1. Ru-Al compound Ru2Al3 (space group I4/mmm, No. 139), suspended (101)-oriented film, 0.36 nm in thickness,, 6-layer slab, Al-terminated on both sides, outermost Al–Al interlayer spacing 0.58 Å before relaxation: PBEsol on rescaled r2SCAN geometries (remark: this method missed its lab check on elements' work functions; partly reconstructed from the ideal cut) work function 3.77 eV
2. Pt (space group Fm-3m, No. 225), suspended (111)-oriented film, 0.68 nm in thickness,, 3-atomic-layer slab, ordered H adsorption on the top side at a coverage of 7.5 × 10¹⁴ atoms/cm²: RPBE on rescaled PBEsol geometries (remark: this method missed its lab check on elements' work functions) work function (mean of the top and bottom faces) 5.55 eV
3. Rh(100) surface carrying 7.0 adsorbed hydrogen atoms per nm², with no termination before adsorption, in-plane supercell area: 1.15 nm2: rev-vdW-DF2//r2SCAN+rVV10 (remark: r2SCAN+rVV10 missed its lab check on level shifts) work function 5.60 eV, change in work function from the unmodified surface 0.22 eV
4. Re (space group P63/mmc), free-standing 1.19 nm thick (10-10) film, 10 atomic layers, both faces Re-terminated and cut 0.80 Å above the next layer: DFT (r2SCAN) (remark: this method missed its lab check on elements' work functions) work function 4.71 eV
5. OsSi (space group Pm-3m), free-standing 0.42 nm thick (111) film, 5 atomic layers, both faces Si-terminated: DFT (r2SCAN) (remark: this method missed its lab check on elements' work functions) work function 5.39 eV
6. Pd(111) surface carrying 7.6 adsorbed chlorine atoms per nm², with no termination before adsorption, in-plane supercell area: 0.79 nm2: rev-vdW-DF2//r2SCAN+rVV10 (remark: its electronic state is in doubt; r2SCAN+rVV10 missed its lab check on level shifts; r2SCAN+rVV10's magnetism here may be an artefact) work function 6.22 eV, change in work function from the unmodified surface 0.72 eV
7. an adlayer of dmap on Al-terminated NiAl(100), 1.49 nm² cell, dmap: 1-dimethylamino-2-propoxide: rev-vdW-DF2 work function (2.7 per nm²) 2.10 eV, mean Bader charge per adsorbate (2.7 per nm²) -1.06 e, work function (3.3 per nm²) 2.72 eV, mean Bader charge per adsorbate (3.3 per nm²) -0.97 e, work function (4.0 per nm²) 2.52 eV, mean Bader charge per adsorbate (4.0 per nm²) -0.97 e
8. initially bare Mo(100), after adsorbing 15.2 H per nm², 0.79 nm² cell: RPBE//r2SCAN+rVV10 (remark: r2SCAN+rVV10 missed its lab check on level shifts; r2SCAN+rVV10's magnetism here may be an artefact) work function 4.72 eV, change in work function from the unmodified surface 0.81 eV